| Formula | System | Functional | Remark | Binding energy offset of the hafnium 4f7/2 photoemission peak from the substrate's own peak [eV] |
|---|---|---|---|---|
| bare m-HfO2(-111) surface | surface Hf atom (bonded to 6 O, and to N of the adsorbate; 1.3 Å below the adsorbate-free surface's top heavy atom; one of 2 alike) beside the adsorbed product of the step SiMe3(NMe2) → SiMe3* + NMe2*, surface coverage 0.76 nm⁻² | PBEsol ΔSCF on r2SCAN+rVV10 geometries | its lab check passed, but had no case like this; the product may have lower forms; less sure for a transition metal in a compound | -0.08 |